the reactant complex of the gas-phase protolysis MoO2I2 + H2O2 → MoO2(OOH)I + HI, singlet
functional: ωB97X-D3(BJ)
r_H–I (bond formed during the reaction): 2.92 angstrom
H-I MBO (bond formed on reaction): 0.00

the transition state of the gas-phase protolysis HfI4 + CH3C(O)OH → Hf(CH3C(O)O)I3 + HI, singlet path
functional: ωB97X-D3(BJ)
H-I distance (forming bond): 1.78 angstrom
Mayer bond order of the forming H-I bond: 0.65